| Formula | Case | Method | Remark | ¹¹⁵In quadrupole coupling C_Q (eQV_zz/h) [MHz] |
|---|---|---|---|---|
| amorphous In-Ga oxide (In:Ga = 1:5) | In atom (bonded to 4 O; 3.52 Å from the defect) at interstitial H (charge +1; as a hydroxyl; nearest metals Ga at 2.5 Å, Ga at 2.6 Å, In at 2.8 Å, Ga at 2.8 Å and Ga at 2.8 Å) | LAK on r²SCAN geometries | such values missed their lab check, which had only other elements; a learned potential made the glass; includes a lasting rearrangement of the glass; the sign means little, as η is near 1 | 229 |